Simulation summary

## InSbTeSe2 (space group R3m), temperature: 300
r2SCAN+rVV10 results
c-axis lattice thermal conductivity at 300 K from the Boltzmann transport equation with r2SCAN: 0.48 W/(m·K)

## cubic BaSnO3 (space group Pm-3m)
strained cells' levels (r2SCAN, without spin-orbit coupling) results
electron DP constant: 10.7 eV

## (10-13)-oriented Cu15Zn8GeS24 surface (space group P3m1)
r²SCAN results
surface formation energy: 0.55 J m⁻²

## Zn4Ga2Te5 (space group I4_1/amd)
r2SCAN+rVV10 results
shear elastic modulus: 26 GPa
tensile modulus: 66 GPa

## KBa2CrNbReO9 (space group P6_3/mmc)
r2SCAN+DMFT at 600 K, paramagnetic, with an assumed rate for phonons results
DMFT-calculated specific electrical resistance at 600 K: 1056 μΩ cm
Seebeck coefficient S at T = 600 K from dynamical mean-field theory: -34 μV K⁻¹

## Ho8Bi3O8Te (space group P4/mmm)
r²SCAN results
formation energy from the elements: -3.07 eV/atom

## Cs2LiScF6 (space group Fm-3m)
r²SCAN results
theoretical density: 4.44 g/cc
decomposition energy (negative if stable): 36 meV/atom
cohesive energy of the solid: 4.77 eV/atom

## ZnTaWN3 (space group R3m), temperature: 300
Boltzmann equation in PET-MAD, on a structure that the potential relaxed and DFT didn't results
remark: without scattering by electrons
BTE-calculated LTC along the b axis at 300 K using a machine-learning force field (MLFF): 51.45 W/(m·K)
c-axis lattice thermal conductivity at 300 K from the Boltzmann transport equation with a machine-learned potential: 14.86 W/(m·K)

## Ba2ZnTeO6 (space group Fm-3m), temperature: 300, bands: hse06, carriers: electrons, doping: 19
r2SCAN's bands fitted to HSE06's (with spin-orbit coupling) results
Eg of the adopted band structure in HSE06 with spin-orbit interaction: 2.75 eV

## ErLuTe2 (space group R-3m)
GGA-PBEsol results
remark: 4f moments left out
magnetic moment per atom: 0.00 μ_B/atom

## Sr2Al2TiGeO6(BO3)2 (space group P-3)
r²SCAN results
decomposition energy (negative if stable): 34 meV/atom

## spinel MnRh2O4
HSE results
theoretical bandgap energy: 2.72 eV

## Cu3ZnS4 (space group P-43m)
linear response in r2SCAN results
λe-ph: 0.51

## Zr2P4O13S (space group C2)
r2SCAN+rVV10 results
formation energy from the elements: -2.60 eV/atom

## c-BP
G0W0@r2SCAN, before the exciton results
theoretical G0W0 band gap without excitonic effects: 2.15 eV

## ScBeSi (space group P6_3/mmc)
r²SCAN results
bulk modulus B0: 105 GPa